Simulation summary

monoclinic Ni2Pd8Ga (space group C2/m) / BEEF-vdW (remark: doubtful: it includes the strain energy of another functional's geometry) / formation energy per atom -0.11 eV per atom
orthorhombic Sr3Zn2Sn2 (space group Immm) / AM05 / calculated VBM–CBM gap 0.00 eV